Computed values

Crystal	Space group	Theory	Remark	Magnetic moment [μB per atom]
SrBe3O4	R3	r2SCAN	-	0.00
SnGeO3	C2/m	r2SCAN	-	0.00
TlAuO2	Cmcm	r2SCAN	-	0.00
CsAu<sub>3</sub>Te<sub>2</sub>	P-3m1	r2SCAN	-	0.00
Zr<sub>2</sub>ZnGa<sub>3</sub>Al<sub>2</sub>	I4mm	PBEsol	-	0.00
AlPBr<sub>4</sub>Cl<sub>4</sub>	P-4m2	r2SCAN	-	0.00
HgTl<sub>3</sub>Bi	Imm2	r2SCAN+rVV10	-	0.00
PdPtSi<sub>2</sub>	Pmn2<sub>1</sub>	r2SCAN	-	0.00
LuCu<sub>3</sub>Ga<sub>2</sub>	Cmmm	r2SCAN	-	0.00
Ba2Mo3N7	P-421m	r2SCAN	the magnetic order is undecided	0.08
YBF	R-3m	r2SCAN+rVV10	-	0.00
TlOCN	Ima2	r2SCAN	-	0.00